Calculations on W5Ru3 [Pm] with SG4 yield a density of states within about 0.2 eV of the Fermi level of 0.836 states/eV per atom.